DFT results

formula  space group  theory  bulk modulus [GPa]  measured
MgMnF4  #65  PET-OMat-S (machine-learned potential)  87  -
ordered In0.5Ga0.5S  #31  PET-OMAD-S (machine-learned potential)  32  -
TaWMo2  #225  DFT-PBE  257  -
Li2PbWO6  #83  PET-MAD-S 1.6 (machine-learned potential)  135  -
ScZnInO4  #160  MACE-MPA-0 (machine-learned potential)  135  -
BaAg2Se2  #139  DFT-PBEsol  57  -
Ga3P2Sb  #156  DFT-r2SCAN  74  -
simple cubic Sb  -  DFT (LDA)  65  Sb (R-3m): bulk modulus 39.7 GPa